crystal	symmetry	case	method	remark	enthalpy of formation [eV atom⁻¹]
PtS3SeV	P3m1	FM ordering	TM	doubtful: it includes the strain energy of another functional's geometry	-0.6
CuIr	I41/amd	-	HSE06	-	0.2
ordered MgBe2Se1.5Te1.5	P3m1	-	rSCAN	doubtful: it includes the strain energy of another functional's geometry	-0.8
LuOSn	P4/nmm	-	HSE06	-	-2.2
N4Nb2TaV	Pmm2	-	r2SCAN	-	-1.3
F6SbTl	R-3	-	HSE06	doubtful: it includes the strain energy of another functional's geometry	-2.3
Cu2Nb	Immm	-	LDA	-	0.1
AuInNi2Sb	P3m1	-	PBEsol	-	-0.2
CrMo2N5W2	P3m1	P3m1 chemical order, 14% hetero-pairs	PBEsol	-	-0.5
ordered W0.5Mo0.5O3	P3m1	P3m1 chemical order, 67% hetero-pairs	r2SCAN	-	-2.2
TiPt7	I4/mmm	-	LAK	doubtful: it includes the strain energy of another functional's geometry	-0.5
As5S4SbTe5	P3m1	-	r²SCAN+D3(BJ)	-	0.0
CdHgZn4Te6	P3m1	-	PBEsol	-	-0.3
Al6FeGe2	P-62m	-	PBEsol	-	-0.1
Ag2CuSbTe4	I-4	-	PET-MAD-S 1.6 (machine-learned potential)	-	-0.1
Pt4S	P-421c	-	PBEsol	-	0.1